1. O-site Cl in amorphous Ga-Zn mixed oxide ([Ga]:[Zn] = 5:1), at an O site originally bonded to Ga at 1.81 Å, Ga at 1.92 Å, Zn at 2.02 Å: HSE06 (relaxed in HSE06) (remark: a learned potential made the glass; not checked against measurements; one site in one model) O vacancy filling energy relative to ½Cl2 (q = 0 empty, q = +1 filled, EF at the CBM, negative if exothermic) -0.60 eV, O vacancy filling energy relative to ½Cl2 (q = +2 empty, q = +1 filled, EF at the CBM, negative if exothermic) -2.04 eV
2. O-site N in amorphous In-Ga mixed oxide ([In]:[Ga] = 1:5), mean over 4 sites with 1 In + 2 Ga around the replaced O: HSE06 (remark: a learned potential made the glass; not checked against measurements, and a related check on crystals missed; the sites that gave a value needn't be typical) O vacancy filling energy relative to ½N2 (q = +2 empty, q = -1 filled, EF at the CBM, negative if exothermic) -2.13 eV
3. O-site N in amorphous Ga-Zn mixed oxide ([Ga]:[Zn] = 2:1), mean over sites: HSE06 (relaxed in HSE06) (remark: a learned potential made the glass; not checked against measurements, and a related check on crystals missed) O vacancy filling energy relative to ½N2 (q = 0 empty, q = -1 filled, EF at the CBM, negative if exothermic) -0.68 eV, O vacancy filling energy relative to ½N2 (q = +2 empty, q = -1 filled, EF at the CBM, negative if exothermic) -1.71 eV
4. O-site Cl in amorphous In-Zn mixed oxide ([In]:[Zn] = 1:5), at an O site originally bonded to Zn at 1.94 Å, Zn at 1.94 Å, Zn at 2.03 Å, Zn at 2.14 Å: DD-PBE0 (remark: a learned potential made the glass; not checked against measurements; one site in one model; includes a lasting rearrangement of the glass) O vacancy filling energy relative to ½Cl2 (q = +2 empty, q = +1 filled, EF at the CBM, negative if exothermic) -2.20 eV